First-principles data

With optB88-vdW, we obtain for Ba3PtN (Pm-3m) a V/N of 31.6 Å^3/atom.